clean nickel (111) surface, ordered monolayer of the carboxylic acid C13H23F3O2 (R-COOH → RCOO* + ½ H2, R = 12,12,12-trifluorododecyl) by BEEF-vdW on rev-vdW-DF2 geometries (remark: this kind of calculation missed its lab check) => most stable coverage by energy per molecule (among 3.21, 3.85 and 4.81) 3.21 molecules/nm²
amorphous In-Ga oxide (In:Ga = 1:5), O atom (bonded to 1 In and 1 Ga; 3.58 Å from the defect) at an O vacancy with one H 2.9 Å away (charge -1; as H on metal; the missing O was bonded to 4 Ga; the metals nearest to the vacant site are Ga at 1.4 Å, Ga at 1.5 Å, Ga at 2.4 Å, Ga at 3.5 Å and Ga at 3.8 Å) by LAK on r2SCAN geometries (remark: such values missed their lab check; a learned potential made the glass; metals trap two of the electrons, and in HSE06 such forms are almost never as stable as charge +1) => electric quadrupole coupling constant C_Q of the O-17 nucleus 4.67 MHz
fluorinated monoclinic HfO2(-111) surface (18.3 F/nm²), surface Hf atom (bonded to 4 F and 4 O; 2.2 Å below the adsorbate-free surface's top heavy atom) beside intact adsorbed PH3, 0.76 nm⁻² coverage by PBEsol ΔSCF on r2SCAN+rVV10 geometries (remark: its lab check passed, but had no case like this; the surface is metastable, as it has a lower form; its calibration, in a metal, may not carry over; a bond of the surface opens; less sure for a transition metal in a compound) => Hf 4f7/2 binding energy (referenced to the vacuum level of the adsorbate-free surface, calibrated to one measured line) 24.25 eV
clean (10-10) surface of AlN, I atom (in H2ISi; bonded to Si, and to Al of the surface) of reacted SiH2I2 (split into H2ISi (on Al and N) and I (on Al)), 1.08 nm⁻² coverage by HSE06 ΔSCF on r2SCAN+rVV10 geometries (remark: not checked against measurements; other products may be lower) => I 3d5/2 core-level shift (CLS) from the line of I bound to Si in gas-phase SiH2I2 -1.36 eV